{"compound": "an isolated pair of neutral Na and Zr atoms", "system": "lowest electronic state found, relative to the separate atoms", "method": "scalar-relativistic MP2", "remark": "not checked against measurements; less sure, as one determinant describes the pair poorly", "interatomic potential energy U(r) at r = 1.8 Å [eV]": 4.547, "interatomic potential energy U(r) at r = 2 Å [eV]": 2.483, "interatomic potential energy U(r) at r = 2.2 Å [eV]": 1.370, "interatomic potential energy U(r) at r = 2.4 Å [eV]": 0.713, "interatomic potential energy U(r) at r = 2.6 Å [eV]": 0.259, "interatomic potential energy U(r) at r = 2.8 Å [eV]": 0.127}
{"compound": "gas-phase reaction Co(iPr-amd)2 → CoH(iPr-amd) + CH3CH(CH3)NC(CH3)NC(CH3)CH3", "system": "iPr-amd: N,N'-diisopropylacetamidinate", "method": "r2SCAN+rVV10//PBE0-D3(BJ)", "remark": "not checked against measurements", "reaction enthalpy at 298 K [kJ mol⁻¹]": 245.2}
{"compound": "HfSiO4", "space_group": "I41/amd", "system": "F on O's site next to a vacancy of Si, charge -3, Cs symmetry, atom: the defect's F, with 2 Hf and 1 O as neighbours", "method": "PBEsol at r2SCAN's lattice", "largest wavenumber from the one-atom partial Hessian (rest of the lattice frozen) [cm^-1]": 483}
{"compound": "short-circuited ZrB₂(0001)/GaN(0001)/ZrB₂(0001) capacitor with a wurtzite film and Zr-terminated electrodes", "system": "8 cation planes thick, AlB2-type ZrB2 strained to fit the film, abrupt single-domain model", "method": "r2SCAN+rVV10", "remark": "not checked against measurements", "out-of-plane strain at the film center relative to bulk with the same in-plane lattice parameters [%]": 0.1, "avg. out-of-plane polar cation–anion offset (bulk) [Å]": 0.64}
{"compound": "MoP", "space_group": "P-6m2", "system": "free-standing 0.84 nm thick (10-10) film, 6 atomic layers, unlike faces with the top one P-terminated, with 9.7 N atoms/nm² adsorbed in an ordered layer on the top face", "method": "PBEsol on rescaled r2SCAN geometries", "remark": "not checked against measurements", "adsorption energy per N atom relative to ½ N₂ (negative = bound, no ZPE) [eV]": 0.73}
{"compound": "AlMe2(OiPr) adsorbed on α-cristobalite SiO2(101) with 2.4 OSiMe3 and 2.4 OH per nm²", "system": "coverage 0.61 per nm², intact", "method": "RPBE-D3//r2SCAN+rVV10", "remark": "not checked against measurements; distant slab atoms move, so it may depend on the cell's size; one of several forms of this termination; counts from the monomer, though the vapour can be largely dimers", "electronic adsorption energy ΔE_ads, exothermic negative [eV]": -0.75}
{"compound": "β-Si3N4", "space_group": "P63/m", "system": "P on N's site, on the N site with 3 Si neighbours at a mean 1.74 Å, net spin 1 μB at charge -1 and 0 μB at charge -2, in a metastable form at charge -1", "method": "DD-r2SCAN + one-dimensional multiphonon theory with HSE06 coupling", "remark": "one charge is never the lowest (negative U); depends on where the coupling is taken; such values missed their lab check badly, and real capture can be far faster", "direct NMP electron capture cross section, 300 K, charge state -1 [cm²]": 1.8e-20}
{"compound": "3-atom Au cluster on the Ag(111) surface", "system": "lowest form found, unreacted with the surface", "method": "RPBE", "remark": "the same calculation in r2SCAN+rVV10 missed its lab check", "energy released per atom when isolated adatoms aggregate into the cluster (positive if exothermic) [eV]": 0.07, "dissociation energy for loss of one atom as an isolated adatom [eV]": 0.20, "formation energy per metal atom (reference: bulk metal) [eV]": 0.26, "energy released per atom on forming the adsorbed cluster from free gas-phase atoms (positive if exothermic) [eV]": 2.20}
{"compound": "alpha-Al₂O₃", "space_group": "R3̄c", "system": "vanadium at the Al position, charge +2, atom: O with 1 V at 1.77 Å and 3 Al at 1.93 to 2.13 Å, 1.8 Å from the defect", "method": "r2SCAN ΔSCF", "remark": "such values missed their lab check", "ΔEB(O 1s) relative to the perfect crystal [eV]": 1.30, "initial-state contribution to the O 1s core-level shift relative to the perfect crystal [eV]": 2.44, "final-state contribution to the O 1s core-level shift relative to the perfect crystal [eV]": -1.14}
{"compound": "W", "space_group": "Im3̄m", "system": "Mn substituting for W at the unstable stacking fault for 1/2[111̄] slip on (112)", "method": "PBEsol on r2SCAN geometries", "remark": "not checked against measurements; this method finds another magnetic state", "ΔE_seg (site adjacent to the fault plane, nearest position, negative = segregation favored) [eV]": -0.496}
{"compound": "pre-reactive complex for the protonolysis reaction ScBr₃ + HCOOH → Sc(HCOO)Br₂ + HBr in the gas phase", "system": "singlet", "method": "r2SCAN-D4//ωB97X-D3(BJ)", "remark": "not checked against measurements", "298 K enthalpy referenced to the isolated reactants [kJ mol⁻¹]": -154.0}
{"compound": "amorphous In-Ga-Zn oxide (In:Ga:Zn = 10:1:1)", "system": "Ga atom (bonded to 4 O; 3.15 Å from the defect) at interstitial H (charge -1; as H on metal; nearest metals In at 1.9 Å, In at 2.3 Å, In at 2.9 Å, Ga at 3.1 Å and Ga at 3.4 Å)", "method": "LAK on r2SCAN geometries", "remark": "such values missed their lab check; a learned potential made the glass; usually not the lowest form at this charge", "gallium-71 quadrupolar coupling C_Q [MHz]": -15.1}
{"compound": "wurtzite AlN", "space_group": "P63mc", "system": "Mg on Al's site next to a vacancy of N, in its lowest form at each charge", "method": "HSE06", "remark": "not checked against measurements", "ΔV_rel (q = +1, EF = EV) [Å^3]": 6.7, "trace of the relaxation volume tensor for q = +1, EF at the CBM [Å^3]": 13.7, "formation energy shift per percent of tensile biaxial (001) strain, q = +1, at EF = EV [meV/%]": -60, "strain sensitivity of the defect formation energy under [100] uniaxial tensile stress, signed minimum over orientations (q = +1, Fermi level at VBM) [meV/%]": -27, "formation energy change per unit tensile strain under [100] uniaxial stress, highest value over orientations, q = +1, EF at the valence band maximum [meV/%]": -18}
{"compound": "bare Cu(111) surface", "system": "full inhibitor layer of hexafluoroacetylacetone (enol) (bound by Hhfac → C5HO2F6* + ½ H2), 1.48 nm² cell, 2.7 molecules per nm²", "method": "rev-vdW-DF2//r2SCAN+rVV10", "remark": "r2SCAN+rVV10 missed its lab check on layers' densities and losses", "reaction energy per molecule, averaged over the layer [eV]": -0.42, "reaction energy for reinstating the most weakly bound molecule in the layer [eV]": -0.41}
{"compound": "gaseous BH2(NEt2)", "system": "name: (diethylamino)borane", "method": "ωB97M-V without VV10//ωB97X-D3(BJ)", "remark": "not checked against measurements", "isotropic static electronic polarizability [Å^3]": 11.3}
{"compound": "ZrO2", "space_group": "Pca21", "system": "interstitial Ag", "method": "r²SCAN", "remark": "the spin is unsure; a lower state may be missing", "unpaired electron count at charge +3": 0.0, "unpaired electron count at charge +2": 1, "unpaired electron count at charge +1": 0.0, "unpaired electron count at charge -1": 0.0, "Ag site-projected magnetic moment inside the PAW augmentation sphere, defect charge +2 [Bohr magnetons]": 0.35}